DFT results

According to PBEsol, substitutional Mo (for Al) at the NiAl(110)‖Ta(110) coincidence interface with bcc Ta (solute coverage 1 atom per 0.70 nm², 2:3 coincidence cell, 0° rotation, Ta strained 0.1% and 0.1%) (remark: not checked against measurements; an idealized interface, with no sites tried inside the Ta) has a minimum segregation energy over all sites, relative to a substitutional site in bulk NiAl (negative if bound) of -0.70 eV.

According to r2SCAN, W on the Al sublattice at the Σ9 (221)[1-10] symmetric tilt GB of CsCl-ordered NiAl (0.74 nm² per solute atom) (remark: not checked against measurements) has a minimum segregation energy over all sites, relative to a substitutional site in bulk NiAl (negative if bound) of -0.78 eV.